We ran rev-vdW-DF2 on solid Ti2(OiPr)4Cl4 (molecular crystal, space group P21/c, 2 formula units per primitive cell) and found that its average length of the Ti–Cl bonds is 2.270 Å, its average length of the Ti–O bonds is 1.936 Å, its mean bridged Ti-Ti distance is 3.227 Å, its shortest intermolecular H···H distance is 2.17 Å, its min. intermol. C-H dist. is 2.80 Å and its min. intermol. Cl-H dist. is 2.85 Å. When a C atom (in C9H10O2Ru; bonded to H, 2 C and Ru; one of 5 alike) of reacted RuCpEt(CO)2 (inserted into a surface Si-N bond) on amorphous Si3N4 slab terminated by NH2 (4.3 nm⁻²) and NH (4.3 nm⁻²) (at a coverage of 0.86/nm²) is calculated with r2SCAN ΔSCF on r2SCAN+rVV10 geometries (remark: its lab check passed, but had no case like this; one small patch, and a learned potential made the glass; the surface is metastable, as it has a lower form; other products may be lower), the E_B(C 1s) (adsorbate-free surface E_vac = 0, calibrated to one experimental line) is 288.54 eV. When N on O's site next to P on Si's site in alpha-quartz SiO2 (space group P3221) (charge -1, spin 1/2, about C1 symmetry, nucleus: Si with 4 O at 1.60 to 1.62 Å, 2.99 Å from the atom with the most spin) is calculated with DD-PBE0 on HSE06 geometries (remark: this charge is never the stable one), the Voronoi atomic spin population ρ is 0.000 electrons. We ran RPBE//r2SCAN+rVV10 on the removal of one surface atom as SiCl(g) on chlorine-terminated (100) surface of Si0.5Ge0.5 in the 2×1 reconstruction, each dimer atom singly capped, following adsorption of 6.5 oxygen atoms per square nanometer (1.23 nm² surface cell) (remark: not checked against measurements; a rebuilt layer, which a real surface needn't reach; an upper bound; one random arrangement of the alloy) and found that its ΔE_removal at the most favorable site found, with any ligands drawn from the surface is 4.13 eV. We ran r2SCAN on HSE06 geometries on substitutional Al on the Hf site (Al_Hf) in ordered Hf0.5Zr0.5O2 (space group Pc) (polar orthorhombic phase, Hf and Zr in alternate (001) planes, charge +1, spin 1, about C1 symmetry, nucleus: Zr with 7 O at 2.04 to 2.29 Å, 3.8 Å from the atom with the most spin) (remark: a lower, rearranged state exists) and found that its quadrupolar coupling constant of ⁹¹Zr is -15.7 MHz and its Voronoi atomic spin population ρ is -0.008 electrons. When an isolated pair of neutral Kr and Ba atoms (lowest electronic state found, head-on collision, by centre-of-mass energy) is calculated with scalar-relativistic LDA (remark: not checked against measurements), the r_min at 1000 eV is 0.695 Å and the r_min at 3000 eV is 0.4894 Å. When the reaction cyclo[CH2CH2CH2CH2CH2]* → cyclo[CH2CH2CH2CH2CH]* + H* on Al-terminated RuAl(100) is calculated with optB88-vdW//rev-vdW-DF2 (remark: the same calculation in rev-vdW-DF2 missed its lab check), the activation energy from the adsorbed reactant is 1.32 eV and the E_TS − E(gas-phase reactant) is 0.84 eV. When the reaction Rh(acac)(CO)2* → Rh(CO)2* + acac* on Rh(111) precovered with 1.3 acac per nm² (1.57 nm² cell, acac: acetylacetonate) is calculated with rev-vdW-DF2, the length of the breaking Rh-O bond in the transition state is 3.00 Å, the magnitude of the imaginary frequency at the transition state in the rigid-slab approximation is 46 cm-1, the net atomic Bader charges summed over the adsorbate in the transition state is -0.75 e and the zero-point energy correction to the forward activation energy is -0.07 eV. We ran r2SCAN+rVV10//rev-vdW-DF2 on SiCH2CHCH2 adsorbed on Co/Si-terminated CoSi(100) (remark: the same calculation in rev-vdW-DF2 missed its lab check; the slab's lower magnetic state isn't used) and found that its energy of formation from CH4(g), SiH4(g) and H2(g) is 1.74 eV. We ran r2SCAN+rVV10//rev-vdW-DF2 on SiBr3Cl adsorbed on the Si-terminated (112) surface of tetragonal WSi2 (remark: the same calculation in rev-vdW-DF2 missed its lab check on binding energies) and found that its G_ads (harmonic), 10 Pa, 200 °C is 0.78 eV, its G_ads (harmonic), 10 Pa, 300 °C is 1.03 eV and its G_ads (harmonic), 10 Pa, 400 °C is 1.29 eV. When GeCl(C2H4)⁺ formation from gaseous GeCl2(C2H4)⁺ by neutral loss of Cl is calculated with ωB97M-V//ωB97X-D3(BJ) (remark: not checked against measurements), the fragmentation energy at 0 K is 1.75 eV. When Lu-substituted AlN in the layered hexagonal phase, kept flat, with Lu at 4.17% cation-site occupancy (zero pressure, one Al46Lu2N48 SQS) is calculated with r2SCAN meta-GGA (remark: the same calculation in HSE06 missed its lab check), the calculated bandgap energy (counting any defect levels) is 3.77 eV.